{"compound": "Rb2CaPd3F12", "space_group": "P-1", "method": "r²SCAN shifted to the HSE06 gap", "computed optical absorption onset relative to Eg [eV]": 0.11, "direct absorption edge (α = 10 μm⁻¹) [eV]": 3.07, "589 nm absorption coefficient due to k-conserving transitions [per μm]": 0.00, "η_max of an ideal 0.5 μm thick solar cell (direct transitions only) [%]": 7.3}